formula  space group  case  method  remark  result  observed
Ag3 Cd2 Sr1  P6/mmm  -  MACE-MPA-0 (machine-learned potential)  -  bulk modulus 47 GPa  -
Lu2O3  C2/m  -  DFT-HSE06  -  computed smallest direct gap 5.511 eV  Lu2O3 (Ia-3): band gap = 5.5 eV
CuSi2P3  Imm2  -1% biaxial strain in the (100) plane  DFT-PBEsol  without LO-TO splitting  highest zone-center phonon 527 cm-1  -
N6 P1 Ta1 Zn4  Cm  -  MACE-MPA-0 (machine-learned potential)  -  volume 12 Å³/atom  -
Ga5 In1 S1 Se5  Cm  -  HSE06+D3(BJ)  without LO-TO splitting  highest zone-center phonon 341 cm-1  -
As2 O3  P31c  -  DFT-PBEsol  -  computed band gap 2.8 eV  As2 O3 (phase not stated): band gap = 4.0 eV
S1 Ti2  P63/mmc  -  DFT-HSE06  -  computed band gap 0.0 eV  S1 Ti2 (Pnnm): band gap = 0 eV (metallic, no gap)
Ca2Bi2O7  C2/m  -  DFT (LDA)  doubtful: it includes the strain energy of another functional's geometry  formation energy -1.9 eV/atom  -
Cs2 I4 Se1  I4/mmm  -1.5% biaxial strain in the (001) plane  PET-OMAD-S+D3(BJ) (machine-learned potential)  -  energy relative to the unstrained cell 1.378 meV/atom; mean in-plane stress, positive in tension -0.362 GPa  -
ordered PtS1.5Te0.5  P3m1  +3% biaxial strain in the (0001) plane  BEEF-vdW  doubtful: it relaxed to a cell whose proportions differ from the given one's by over 8%  computed band gap 0.0 eV  -
Ta3MoSiP3  Amm2  -  DFT-r2SCAN  -  electron-phonon coupling constant λ 0.191; electrons' mean free path at 300 K 10.88 nm  -
B4 P3 Sb1  Amm2  -  DFT-r2SCAN  -  density 4.061 g/cm³; mean distance to the nearest neighbour 1.993 Å; lattice constant a 3.332 Å; lattice constant b 6.684 Å; lattice constant c 9.471 Å; mean distance from the B site to its 4 nearest neighbours 2.048 Å  -
Ag1 Sc1 Sn1  P-6m2  on the lattice of ScAgGa  optB88-vdW  -  computed band gap 0.0 eV  -
Ca3 Cl3 S2 Se1 Tl3  Cm  -  r²SCAN+rVV10  doubtful  electron effective mass 1.14 m_e  -
O2 Si1  C2221  +4.5% uniaxial strain along [001], other dimensions held  r²SCAN+D3(BJ)  -  long-wavelength refractive index (mean over directions) 1.463  unstrained O2 Si1 (amorphous): refractive index = 1.46 (infrared)
Ga3 Ge4 In1 Pt4  P-43m  -  r²SCAN+SOC  -  formation energy -0.5 eV/atom  -